Simulation summary

Crystal & Symmetry & Functional & Result \\
\hline
Ag2ZnSiSSe3 & Cm & PET-OMat-S (machine-learned potential) & Hill shear modulus 19.72 GPa; Young's modulus (Voigt–Reuss–Hill average) 52.62 GPa; ν_H 0.334; longitudinal sound speed in the polycrystalline material 3.977 km s⁻¹; speed of sound (shear waves, polycrystal) 1.984 km s⁻¹; Debye temperature Θ_D from the average sound velocity 229.9 K \\
InPS2Se2 & C2 & PET-OMAD-S+D3(BJ) (machine-learned potential) & Hill shear modulus 13.51 GPa; Young's modulus (Voigt–Reuss–Hill average) 35.03 GPa; ν_H 0.296; longitudinal sound speed in the polycrystalline material 3.290 km s⁻¹; speed of sound (shear waves, polycrystal) 1.770 km s⁻¹; Debye temperature Θ_D from the average sound velocity 205.1 K \\
strontium lanthanum silver selenide (SrLaAgSe3) & C2/m & PET-OMAD-S (machine-learned potential) & Hill shear modulus 16.91 GPa; Young's modulus (Voigt–Reuss–Hill average) 44.47 GPa; ν_H 0.315; longitudinal sound speed in the polycrystalline material 3.284 km s⁻¹; speed of sound (shear waves, polycrystal) 1.708 km s⁻¹; Debye temperature Θ_D from the average sound velocity 189.0 K \\
Y3LiAl2 & P4/mmm & DFT (PBEsol) & Hill shear modulus 31.18 GPa; Young's modulus (Voigt–Reuss–Hill average) 77.01 GPa; second-order elastic constant C11 73.36 GPa; second-order elastic constant C12 33.57 GPa; second-order elastic constant C13 40.01 GPa; second-order elastic constant C33 62.52 GPa \\